Simulation summary

PET-MAD-S 1.6 (machine-learned potential) gives CaHgGe (Pnma) (remark: without LO-TO splitting) a highest phonon wavenumber at q = 0 (without LO–TO splitting) of 200 1/cm. PBEsol gives InGaAl₃Sb₅ (R3m) (under biaxial strain of -3% in the (0001) plane) a calculated band-gap energy of 0.29 eV. r2SCAN+rVV10 predicts that LaRuPb (P4/nmm) has a calculated band-gap energy of 0.00 eV. PBEsol predicts that Pt₂NiZn (I4/mmm) (ferromagnetic (110) sheets with alternating magnetization) has a net spin moment of 0.00 Bohr magnetons per atom.